Calculated properties

[r2SCAN+rVV10] O-deficient, Sc-doped monoclinic HfO2 (P21/c), 6.25% of cation sites holding Sc and 1.56% of O sites empty for charge neutrality, on a (111) polar-phase template at -3% epitaxial strain, in its own energetically favored orientation, one Hf30Sc2O63 quasirandom configuration (remark: the monoclinic phase is strongly distorted): mean Bader charge of Sc = 2.10 e, mean Bader charge of Hf = 2.72 e, mean Bader charge of O = -1.36 e